First-principles data

r2SCAN + Landauer transport gives fcc-Rh(111)/hcp-Re(0001)/fcc-Rh(111) with a 4-atomic-layer Re film (in bottom-up order, at most 1.7% strain, no twist between close-packed rows, electrodes mutually aligned) (remark: this method missed its lab check on sharp joins of pure metals; an idealized interface; it has moments that may be an artifact; a lower structure may exist) a specific resistance of 1.21 fΩ m², a mean electron reflectivity of 72.6 % and a G/A (Landauer) of 0.5991 ×10¹⁵ S/m².
PBEsol + Landauer transport gives the Σ51 (551)[1-10] symmetric tilt grain boundary in rock-salt TaC (remark: the same calculation in r2SCAN missed its lab check on pure metals' clean boundaries) a specific resistance of 0.899 fΩ m², a mean electron reflectivity of 49.5 % and a G/A (Landauer) of 0.5506 ×10¹⁵ S/m².
LAK + Landauer transport gives the Σ5 (001) twist grain boundary in fcc Al (remark: the same calculation in r2SCAN missed its lab check) a specific resistance of 0.303 fΩ m², a mean electron reflectivity of 30.3 % and a G/A (Landauer) of 1.002 ×10¹⁵ S/m².
PBEsol + Landauer transport gives the Σ75 (3 -4 0)/(2 -11 10) asymmetric GB (52.2°) of CsCl-type IrAl with Al occupying Ir sites (2.98 antisite defects per nm², lowest-energy structure found) (remark: the same calculation in r2SCAN missed its lab check on pure metals' clean boundaries; a lower structure may exist; may not be converged) a specific resistance of 8.49 fΩ m², a mean electron reflectivity of 73.4 % and a G/A (Landauer) of 0.08647 ×10¹⁵ S/m².
LAK + Landauer transport predicts that the hcp Ru (41-54) twin boundary (remark: the same calculation in r2SCAN missed its lab check) has a specific resistance of 0.632 fΩ m², a mean electron reflectivity of 50.5 % and a G/A (Landauer) of 0.7991 ×10¹⁵ S/m².
r2SCAN + Landauer transport gives an APB with fault vector 1/2[1 -1 1] lying on (1 2 1) in NiAl of the CsCl type (remark: this method missed its lab check on pure metals' clean boundaries) a specific resistance of 0.190 fΩ m², a mean electron reflectivity of 16.6 % and a G/A (Landauer) of 0.8723 ×10¹⁵ S/m².
LAK + Landauer transport predicts that the Σ3 (111)[1-10] symmetric tilt grain boundary (coherent twin) in fcc Cu (remark: the same calculation in r2SCAN missed its lab check) has a specific resistance of 0.0271 fΩ m², a mean electron reflectivity of 2.94 % and a G/A (Landauer) of 1.083 ×10¹⁵ S/m².
LAK + Landauer transport gives the C11b MoSi2(110) / CsCl-type RhAl(110) junction (listed from the bottom up, matched at 8:11 surface cells, strained by up to 2.2%, each crystal's close-packed rows turned from the last one's by 13°) (remark: the same calculation in r2SCAN missed its lab check on sharp joins of pure metals; an idealized interface; sensitive to the cell, as the crystal has few channels) a specific resistance of 16.9 fΩ m², a mode-averaged reflection probability of electrons injected from the bottom MoSi2 electrode of 57.4 %, a R̄ for electrons incident from the upper RhAl of 89.3 % and a G/A (Landauer) of 0.04341 ×10¹⁵ S/m².
LAK + Landauer transport gives the Σ83 (735)[11-2] symmetric tilt grain boundary in rock-salt TiC (remark: the same calculation in r2SCAN missed its lab check on pure metals' clean boundaries) a specific resistance of 16.2 fΩ m², a mean electron reflectivity of 84.3 % and a G/A (Landauer) of 0.05198 ×10¹⁵ S/m².
LAK + Landauer transport gives the C11b MoSi2(110) / about 10 Å of melt-quenched TiN / C11b MoSi2(110) junction (lowest-energy of 3 small samples, layers listed bottom to top, close-packed rows parallel) (remark: the same calculation in r2SCAN missed its lab check on sharp joins of pure metals; a learned potential made the glass; sensitive to the cell, as the crystal has few channels) a specific resistance of 20.5 fΩ m², a mean electron reflectivity of 68.3 % and a G/A (Landauer) of 0.03330 ×10¹⁵ S/m².
LAK + Landauer transport predicts that the (0001) twin boundary in WC-type WC (remark: the same calculation in r2SCAN missed its lab check on pure metals' clean boundaries; sensitive to the cell, as the crystal has few channels) has a specific resistance of 12.7 fΩ m², a mean electron reflectivity of 70.7 % and a G/A (Landauer) of 0.05584 ×10¹⁵ S/m².
PBEsol + Landauer transport predicts that the D513 Ni2Al3(11-20) / 3 O atoms per nm² / D513 Ni2Al3(11-20) junction (listed from the bottom up, close-packed rows parallel) (remark: the same calculation in r2SCAN missed its lab check on sharp joins of pure metals; an idealized interface) has a specific resistance of 0.782 fΩ m², a mean electron reflectivity of 31.7 % and a G/A (Landauer) of 0.4048 ×10¹⁵ S/m².
PBEsol + Landauer transport gives the fcc Cu(111) / ~10 Å melt-quenched W5Si3 / fcc Cu(111) junction (most stable of 3 small samples, bottom-up order, parallel close-packed rows, the two leads twinned) (remark: the same calculation in r2SCAN missed its lab check on sharp joins of pure metals; a learned potential made the glass) a specific resistance of 2.44 fΩ m², a mean electron reflectivity of 73.1 % and a G/A (Landauer) of 0.2996 ×10¹⁵ S/m².
LAK + Landauer transport gives the Σ61 (11 1 0)[001] symmetric tilt grain boundary in bcc Mo (remark: the same calculation in r2SCAN missed its lab check) a specific resistance of 0.339 fΩ m², a mean electron reflectivity of 28.9 % and a G/A (Landauer) of 0.8510 ×10¹⁵ S/m².
LAK + Landauer transport gives the asymmetric 48.9° grain boundary (1 -4 0)/(-10 -2 7) (Σ51) in fluorite CoSi2 (remark: the same calculation in r2SCAN missed its lab check on pure metals' clean boundaries; a form of nearly equal energy has another resistance) a specific resistance of 3.11 fΩ m², an average electron reflection coefficient, incident from the (1 -4 0) grain of 70.9 %, an average electron reflection coefficient, incident from the (-10 -2 7) grain of 71.4 % and a G/A (Landauer) of 0.2285 ×10¹⁵ S/m².
LAK + Landauer transport gives the Σ3 (111)[1-10] symmetric tilt grain boundary in CsCl-type RuAl (remark: the same calculation in r2SCAN missed its lab check on pure metals' clean boundaries) a specific resistance of 1.53 fΩ m², a mean electron reflectivity of 67.9 % and a G/A (Landauer) of 0.4441 ×10¹⁵ S/m².